Computed values

| crystal | space group | method | E_b (hydrogenic donor) [meV] | donor Bohr radius [angstrom] | effective static dielectric constant seen by a point charge |
|---|---|---|---|---|---|
| Y4Ga2O9 | P21/c | r2SCAN | 45.6 | 10.7 | 14.7 |
| MgCdSi2P4 | I-4 | r2SCAN | 47.6 | 13.7 | 11.0 |
| KSnAs | P63mc | r2SCAN+rVV10 | 13.0 | 50.1 | 11.0 |
| CsTmHgS3 | Cmcm | r2SCAN+rVV10 | 45.13 | 13.2 | 12.5 |
| Li2BaSnS4 | I-42m | r2SCAN+rVV10 | 125.3 | 6.63 | 9.0 |
| CaSi2O5 | P-1 | r2SCAN | 104.6 | 7.5 | 9.3 |
| pyrite-type ZnSe2 | - | r2SCAN+rVV10 | 17.8 | 20.2 | 19.8 |
| Ag3AsSe4 | Pmn21 | r2SCAN+rVV10 | 10.6 | 51.8 | 13.1 |